Simulation summary

compound; symmetry; case; theory; result; experiment
CsRb2P; Fm-3m, cubic; -; r²SCAN+rVV10; "mass density 3.87 g/cc; ΔE vs. competing phases 0 meV atom⁻¹; cohesive energy E_c 1.81 eV per atom"; -
LiMgPS4; I-4, tetragonal; -; r²SCAN+rVV10; "mass density 2.02 g/cc; ΔE vs. competing phases 36 meV atom⁻¹; cohesive energy E_c 3.73 eV per atom"; -
Sm2RhPd3In2; Pn-3m, cubic; -; DFT (PBE); "mass density 9.84 g/cc; ΔE vs. competing phases 45 meV atom⁻¹; density of states at the Fermi level 0.65 per eV per atom"; -
NaRh2B2; P6222, hexagonal; -; r2SCAN meta-GGA; "mass density 5.97 g/cc; ΔE vs. competing phases 14 meV atom⁻¹; cohesive energy E_c 5.20 eV per atom; density of states at the Fermi level 0.27 per eV per atom"; -
PdTa2S6; C2/m; -; DFT (PBE); "mass density 5.23 g/cc; ΔE vs. competing phases -26 meV atom⁻¹; cohesive energy E_c 5.12 eV per atom; density of states at the Fermi level 0.13 per eV per atom"; -
CaTa2O6; Pmc21, orthorhombic; -; r2SCAN meta-GGA; "mass density 7.12 g/cc; ΔE vs. competing phases 28 meV atom⁻¹; cohesive energy E_c 7.16 eV per atom"; -
BaZrN2; R-3m, rhombohedral; ISPIN = 1; r2SCAN meta-GGA; "mass density 6.69 g/cc; cohesive energy E_c 5.67 eV per atom; density of states at the Fermi level 0.03 per eV per atom"; -
UCoGa; P-62m, hexagonal; -; r2SCAN meta-GGA; "mass density 12.20 g/cc; ΔE vs. competing phases -62 meV atom⁻¹; cohesive energy E_c 4.67 eV per atom; density of states at the Fermi level 0.68 per eV per atom"; density 11.96 g/cm³ (300 K)
cotunnite HfO2; -; -; DFT (PBE); "mass density 11.46 g/cc; ΔE vs. competing phases 141 meV atom⁻¹; cohesive energy E_c 7.54 eV per atom"; HfO2 (phase not stated): density 10.108 g/cm³ (X-ray diffraction), cohesive energy 7.815 eV per atom (heats of formation)
NaAlTe2; I-42d, tetragonal; -; r²SCAN+rVV10; "mass density 3.84 g/cc; ΔE vs. competing phases 8 meV atom⁻¹; cohesive energy E_c 3.27 eV per atom"; -
PtRh2O4; Pmn21, orthorhombic; -; r2SCAN meta-GGA; "mass density 9.54 g/cc; ΔE vs. competing phases 180 meV atom⁻¹; cohesive energy E_c 4.63 eV per atom; density of states at the Fermi level 0.34 per eV per atom"; -
BiAsI5Cl; P-1, triclinic; -; r²SCAN+D4; mass density 4.94 g/cc; -
YAlGe; Cmcm, orthorhombic; -; DFT (PBE); "mass density 5.09 g/cc; ΔE vs. competing phases -33 meV atom⁻¹; cohesive energy E_c 4.46 eV per atom; density of states at the Fermi level 0.29 per eV per atom"; -
K2LiBN2; I4/mmm, tetragonal; -; r2SCAN meta-GGA; "mass density 1.95 g/cc; ΔE vs. competing phases 87 meV atom⁻¹; cohesive energy E_c 3.78 eV per atom"; -
LuZrNi2; Amm2, orthorhombic; -; r2SCAN meta-GGA; "mass density 9.19 g/cc; cohesive energy E_c 5.26 eV per atom; density of states at the Fermi level 0.61 per eV per atom"; -
Rb2PoBr6; C2/m; no spin; r²SCAN+rVV10; "mass density 4.52 g/cc; cohesive energy E_c 2.71 eV per atom"; -